First-principles data

Task: estimate the r²SCAN+rVV10 result for orthorhombic C2H6O2S (Cmcm).
Answer: nearest-neighbour bond length d(C–H) 1.09 Å and nearest-neighbour bond length d(O–S) 1.45 Å

Q: What does DFT (r2SCAN) give for tetragonal lanthanum rhodium gold silicide LaRhAuSi2 (I-4m2)?
A: The plasma frequency is 4.56 eV, the Fermi velocity vF (rms) is 4.70 ×10⁵ m/s, the ρ·λ is 12.3 ×10⁻¹⁶ Ω m², the ωp,min is 4.01 eV, the ωp,max is 5.49 eV and the ρ × λ (best axis) is 9.63 ×10⁻¹⁶ Ω m².

Q: What does r²SCAN+rVV10 shifted to the HSE06 gap give for rhombohedral CsIClF (R3m)?
A: The direct absorption onset at α = 1 μm⁻¹ is 3.97 eV, the computed onset energy in excess of the band gap Eg is 0.25 eV, the direct absorption onset at α = 10 μm⁻¹ is 5.92 eV, the linear absorption coefficient (direct transitions, 589 nm) is 0.00 per μm and the theoretical maximum power conversion efficiency of a 0.5 μm thick solar cell from direct absorption is 0.0 %.

Task: estimate the DFT (r2SCAN) result for Sr2MgIn (P4/mmm).
Answer: product of resistivity and electron mean free path along the least favourable axis 39.2 ×10⁻¹⁶ Ω m²

Task: estimate the r²SCAN shifted to the HSE06 gap result for trigonal LaAlTeO6 (P-31c).
Answer: n(0) 1.83, optical dielectric constant 3.37, index of refraction at 589 nm 1.86, optical anisotropy Δn in the long-wavelength limit 0.007, Δn(589 nm) 0.008 and Abbe no. 50

Q: What does DFT (r2SCAN) give for orthorhombic iron aluminum germanide Fe4AlGe (Pmc21)?
A: The computed VBM–CBM gap is 0.00 eV.

Q: What does DFT (r2SCAN) give for orthorhombic Sc-Zr compound Sc7Zr (Pmm2)?
A: The principal component of the electric field gradient at the zirconium site is 4.42 ×10²¹ V/m², the EFG asymmetry (Zr) is 0.62, the modulus of the zirconium nuclear quadrupole coupling e²Qq/h is 18.8 MHz and the highest pure quadrupole resonance frequency of zirconium is 5.29 MHz.

Task: estimate the DFT (r2SCAN) result for tetragonal Sr-Ag-In compound Sr2Ag7In (P-4m2).
Answer: average Bader charge of Sr 1.42 e, average Bader charge of Ag -0.43 e and average Bader charge of In 0.17 e

Task: estimate the DFT (r2SCAN) result for tetragonal Ba2La2Cu2Ti2O11 (P4/mmm).
Answer: electron DOS mass mde 2.0 m0, effective density of states for electrons at room temperature 7.3e+19 cm^-3, energy separation to the next conduction band of the same spin 0.00 eV, hole effective mass mh* 0.60 m0, density-of-states mass md* for holes 2.7 m0 and effective DOS Nv (T = 300 K) 1.1e+20 cm^-3

Q: What does DFT (r2SCAN) give for CaAgAsO4 (Cmcm)?
A: The principal component of the electric field gradient at the silver site is -10.5 ×10²¹ V/m², the EFG asymmetry (Ag) is 0.65, the principal component of the electric field gradient at the calcium site is -1.82 ×10²¹ V/m², the EFG asymmetry (Ca) is 0.43, the modulus of the calcium nuclear quadrupole coupling e²Qq/h is 1.80 MHz and the highest pure quadrupole resonance frequency of calcium is 0.378 MHz.

Task: estimate the DFT (r2SCAN) result for tetragonal Ca-Zn-Bi compound Ca5Zn2Bi (I4/mcm).
Answer: product of resistivity and electron mean free path along the least favourable axis 43.6 ×10⁻¹⁶ Ω m² and spin polarization P of the electric current -22 %

Task: estimate the hybrid DFT (HSE06) result for Fr2AuCl4 (P4/mmm).
Answer: highest Au on-site moment magnitude within atom-centered spheres 0.45 μ_B and highest Cl on-site moment magnitude within atom-centered spheres 0.11 μ_B